Calculated properties

## V₄N₃ [I4/mmm], (100) surface plane, film thickness 10.1 Å
r2SCAN results
average distance from each atom to its closest neighbor: 1.953 Å
distance between the top and bottom atomic planes of the slab: 8.445 Å
shortest interatomic distance: 1.880 Å

## Sc₂PBi [P6₃/mmc], (112̄0) surface plane, film thickness 5.7 Å
r2SCAN results
average distance from each atom to its closest neighbor: 2.649 Å
distance between the top and bottom atomic planes of the slab: 4.660 Å
shortest interatomic distance: 2.525 Å

## Ba₅ZnIn₂ [Pbam], (010) surface plane, film thickness 7.1 Å
r2SCAN results
average distance from each atom to its closest neighbor: 3.551 Å
distance between the top and bottom atomic planes of the slab: 6.348 Å
shortest interatomic distance: 3.530 Å

## Sc3Mo4 [I4/mmm], (001) surface, 12.6 Å film
r2SCAN results
average distance from each atom to its closest neighbor: 2.749 Å
distance between the top and bottom atomic planes of the slab: 9.957 Å
shortest interatomic distance: 2.651 Å

## Nb₂Rh [I4/mcm], (100) surface plane, film thickness 6.2 Å
r2SCAN results
average distance from each atom to its closest neighbor: 2.582 Å
distance between the top and bottom atomic planes of the slab: 4.362 Å
shortest interatomic distance: 2.580 Å

## B2 SmTl, (110) surface plane, film thickness 8.2 Å
PBEsol results
remark: doubtful: the cells may differ in a second way, such as a distortion that only some of them made, so their differences needn't come from the stated change
average distance from each atom to its closest neighbor: 3.334 Å
distance between the top and bottom atomic planes of the slab: 5.455 Å
shortest interatomic distance: 3.322 Å

## Ce₂Ni₂Sn [Immm], (010) surface plane, film thickness 11.5 Å
PBEsol results
average distance from each atom to its closest neighbor: 2.567 Å
distance between the top and bottom atomic planes of the slab: 9.904 Å
shortest interatomic distance: 2.279 Å

## Ba₅Ca [Amm2], (010) surface plane, film thickness 8.5 Å
r2SCAN results
average distance from each atom to its closest neighbor: 4.295 Å
distance between the top and bottom atomic planes of the slab: 7.283 Å
shortest interatomic distance: 4.167 Å

## ordered Zr₀.₅Ti₀.₅O₂ [C2/m], (001) surface plane, film thickness 14.4 Å
r2SCAN results
average distance from each atom to its closest neighbor: 1.928 Å
distance between the top and bottom atomic planes of the slab: 14.56 Å
shortest interatomic distance: 1.813 Å

## nickel antimonate [P4₂/mnm], (100) surface plane, film thickness 7.0 Å
HSE06 results
average distance from each atom to its closest neighbor: 1.940 Å
distance between the top and bottom atomic planes of the slab: 6.797 Å
shortest interatomic distance: 1.858 Å

## Ba₂NiP [R3m], (112̄0) surface plane, film thickness 6.1 Å
PBEsol results
average distance from each atom to its closest neighbor: 2.625 Å
distance between the top and bottom atomic planes of the slab: 4.534 Å
shortest interatomic distance: 2.207 Å

## Ag2V2TiS6 [C2/m], (110) surface, 9.5 Å film
r2SCAN results
average distance from each atom to its closest neighbor: 2.288 Å
distance between the top and bottom atomic planes of the slab: 9.107 Å
shortest interatomic distance: 2.161 Å